OH-terminated α-cristobalite SiO2(101) with 4.9 single Si-OH groups per nm², band of the antisymmetric B-Cl stretch of Cl bonded to B (mixed with the skeletal bend at B bonded to two Cl and O; one mode per cell) at the reacting site after the step O-H* + BCl3 → O-BCl2* + HCl, simulation cell of 1.6 nm² by r2SCAN+rVV10 (remark: the product may have lower forms) => mean bond length ⟨r⟩ of the stretching bonds 1.758 Å, Cartesian spring constant between the bonded atoms along the internuclear axis 15.6 eV/Å², relative weight of the specified vibration in the band 67 %